Simulation summary

Formula  Symmetry  Method  Remark  Calculated band-gap energy [eV]
Sn3GeS2Se6  #164  PBE  doubtful: the gap is so narrow that the bands may be crossed or inverted  0.09